Simulation summary

N12-SX gives BaPb2Te3 (P-3m1, trigonal) a calculated minimum direct band gap of 1.827 eV.